DFT results

crystal	space group	system	functional	ionization potential [eV]
tetragonal ordered Sn0.5Ge0.5O2(001) surface	P-421m	18.3 Å film	RPBE+D3	5.66
β-Si3N4(0001) surface	P63/m	4.4 Å film	LDA	6.12
C	-	point defect P_C in a sheet, 12.5% P	HSE06	5.01
orthorhombic InGaAlAs3(100) surface	Imm2	8.3 Å film	TPSS	5.02